Calculated properties

| Crystal | Symmetry | Case | Functional | Remark | Result |
|---|---|---|---|---|---|
| CaLaIrIn | Amm2, orthorhombic | - | DFT-PBEsol | - | lowest optical phonon at the zone centre (negative if imaginary) 76.75 cm⁻¹ |
| indium(I) selenide | P-3m1, trigonal | fixed In2Te cell | DFT-HSE06 | - | lowest optical phonon at the zone centre (negative if imaginary) 56.29 cm⁻¹ |
| Zn2SnSiN4 | I-4, tetragonal | under biaxial strain of +2% in the (001) plane, other dimensions fixed | DFT-r2SCAN | - | lowest optical phonon at the zone centre (negative if imaginary) 158.7 cm⁻¹; mean electronic relative permittivity 5.851; long-wavelength refractive index (mean over directions) 2.419 |
| BaAgAl6 | P4/mmm, tetragonal | - | DFT-PBEsol | - | lowest optical phonon at the zone centre (negative if imaginary) 53.54 cm⁻¹; resistivity from phonons at 300 K (in the basal plane) 14.38 μΩ cm; resistivity from phonons at 300 K (along c) 37.25 μΩ cm; electron-phonon coupling constant λ 0.314; electrons' mean free path at 300 K 12.23 nm |
| Sn2Ge5Si | P3m1, trigonal | -1.5% uniaxial deformation along [0001] | DFT-r2SCAN | - | lowest optical phonon at the zone centre (negative if imaginary) 43.22 cm⁻¹ |
| KMg2Cd2P3 | R-3m | - | DFT-HSE06 | - | lowest optical phonon at the zone centre (negative if imaginary) 52.66 cm⁻¹ |
| AlGa2PSb2 | I-4m2, tetragonal | - | DFT-PBEsol | - | lowest optical phonon at the zone centre (negative if imaginary) 54.14 cm⁻¹ |
| MgZn2Al2O6 | R3m, rhombohedral | - | DFT-PBEsol | - | lowest optical phonon at the zone centre (negative if imaginary) 71.29 cm⁻¹; mean electronic relative permittivity 3.663; long-wavelength refractive index (mean over directions) 1.914; birefringence (extraordinary less ordinary index) 0.013 |
| Ca2Zn2OSe2F2 | I4/mmm | - | DFT-PBEsol | - | lowest optical phonon at the zone centre (negative if imaginary) -61.56 cm⁻¹; mean electronic relative permittivity 5.551; long-wavelength refractive index (mean over directions) 2.356 |
| Ba3Sr4O7 | Immm | -1.2% uniaxial strain along [001] | DFT-r2SCAN | - | lowest optical phonon at the zone centre (negative if imaginary) 57.27 cm⁻¹; mean electronic relative permittivity 3.704; long-wavelength refractive index (mean over directions) 1.925 |
| moncheite (platinum ditelluride) | - | - | HSEsol | - | lowest optical phonon at the zone centre (negative if imaginary) 116.9 cm⁻¹ |
| Ra2LaRuO6 | Fm-3m, cubic | - | DFT-HSE06 | not the ground state | lowest optical phonon at the zone centre (negative if imaginary) 56.40 cm⁻¹ |
| SrMg2P2O8 | P-3 | - | DFT-PBEsol | - | lowest optical phonon at the zone centre (negative if imaginary) 75.17 cm⁻¹; mean electronic relative permittivity 2.467; mean lattice thermal conductivity at 300 K 1.664 W/(m K); lattice thermal conductivity across the c axis at 300 K 1.688 W/(m K); lattice thermal conductivity along the c axis at 300 K 1.615 W/(m K); mean lattice thermal conductivity at 300 K with a single isotope of each element 1.666 W/(m K) |
| BaCaIrAgN | Imma | +0.5% biaxial strain in the (001) plane | DFT-r2SCAN | - | lowest optical phonon at the zone centre (negative if imaginary) 16.00 cm⁻¹ |
| ScZrCoZn | P4mm, tetragonal | under +1.5% shear between [001] and [100] | DFT-PBEsol | - | lowest optical phonon at the zone centre (negative if imaginary) 124.4 cm⁻¹ |
| HfSSe | P3m1 | at 2 GPa | PET-OMat-S+D3(BJ) (machine-learned potential) | - | lowest optical phonon at the zone centre (negative if imaginary) 21.74 cm⁻¹ |